Computed values

## Sn4Bi2P (space group R-3m), (10-11) surface, 7.4 Å film
vdW-DF-cx results
surface formation energy: 0.53 J m⁻²